Calculated properties

An N atom (bonded to C and Ta) of intact adsorbed Ta(NtBu)(NEt2)3 on pristine (0001) facet of α-phase Al₂O₃ (0.73 nm⁻² coverage) was studied in r2SCAN ΔSCF on r2SCAN+rVV10 geometries (remark: its lab check passed, but had no case like this; partly dissociated, with a bond stretched by over 18%), where its N 1s binding energy (referenced to the vacuum level of the adsorbate-free surface, calibrated to one measured line) equals 402.25 eV.
Rh(acac)3(ads) → Rh(CH₃C(O)CHC(CH₂)O)(acac)2(ads) + H(ads) on CH₃-precovered Rh(211) (0.6 CH₃/nm²) (1.78 nm² cell, acac: acetylacetonate) was studied in rev-vdW-DF2 (remark: this method missed its lab check on clean surfaces' barriers), where its transition-state energy relative to the adsorbed reactant equals 0.43 eV and its change in transition-state energy from the clean surface, with both energies relative to the gas equals 0.03 eV.
A surface Si atom (bonded to 3 N, and to C of the adsorbate; 0.5 Å above the adsorbate-free surface's top heavy atom) beside reacted ZnEt2 (split into C2H5Zn (on N) and C2H5 (on Si)) on beta-Si₃N₄ (10-10) (clean surface) (0.76 nm⁻² coverage) was studied in r2SCAN on r2SCAN+rVV10 geometries (remark: other products may be lower), where its Bader atomic charge q(Si) in the electronic ground state equals 3.01 e and its QTAIM charge of Si in the presence of the core hole, including the hole's charge equals 2.69 e.
Within rev-vdW-DF2, Si on S's site in free-standing monolayer 1T-PtS2 (remark: the same atoms are lower as another defect; such values missed their lab check) is found to have a donor level (+/0) above Ev of -0.13 eV, a donor level (+/0) below Ec of 1.89 eV, a (+1/0) transition level referenced to vacuum of -6.70 eV, an acceptor level (0/-) above Ev of 1.58 eV, an acceptor level (0/-) below Ec of 0.18 eV and a (0/-1) transition level referenced to vacuum of -4.98 eV.